Simulation summary

Formula, Space group, System, Theory, Remark, Result
tetragonal LiCuAl2Se4, "I-4, #82", -, SG4, -, calculated largest eigenvalue gap in the neighborhood of the Fermi level 1.703 eV; calculated HOMO-LUMO gap 1.703 eV
tetragonal Ti5Mn4Fe, "P4/mmm, #123", -, GGA-PBEsol, -, V/N 12.6 A^3/atom
Ta2MnFe, P4/mmm, "(110) surface, 6.4 Å film", MACE-MPA-0 (machine-learned potential), -, surface energy σ 2.35 J m⁻²
orthorhombic BiInS3(001) surface, "Pnma, #62", d_slab = 19.5 Å, SG4, -, electron affinity (EA) 4.09 eV
FrNa2AsS4, I-42m, -, PET-MAD-S 1.6 (machine-learned potential), -, Hill shear modulus 5.70 GPa; polycrystalline Young's modulus (Hill) 15.82 GPa; stiffness matrix element C11 40.99 GPa; stiffness matrix element C12 23.61 GPa; stiffness matrix element C13 15.26 GPa; stiffness matrix element C33 29.31 GPa
orthorhombic Fe2CoNiPt2, "Amm2, #38", -, r²SCAN, -, V/N 12.8 A^3/atom
Fe3Ge, Pm-3m, "Cd substituting for Ge, 1 in 8", HISS, -, D(E) averaged from about 0.4 eV below to about 0.4 eV above E_F 0.293 states/eV per atom; electron spin polarization in an energy window around E_F -22.16 %; cell spin magnetic moment 65.97 μ_B; largest on-site spin moment 2.966 μ_B
trigonal RbLiTeCl6(11-20) surface, "P312, #149", d_slab = 9.9 Å, HSE, -, calculated band gap 3.12 eV
cubic Nb3Sb2Te5, "I-43m, #217", -, B3LYP, -, calculated largest eigenvalue gap in the neighborhood of the Fermi level 1.673 eV; calculated HOMO-LUMO gap 1.673 eV
Ta2Re4W, C2/m, -, HISS+SOC, doubtful: it includes the strain energy of another functional's geometry, ΔH_mix relative to Ta2W5 (C2/m) and Ta2Re5 (C2/m) -59.52 meV atom⁻¹
tetragonal Sc2FePt, "P4/mmm, #123", -, HSE, -, D(E) averaged from about 0.2 eV below to about 0.2 eV above E_F 0.204 states/eV per atom
BaCuPS4, I-4, -, r²SCAN, -, a-axis lattice constant 6.803 Å; c-axis length 7.948 Å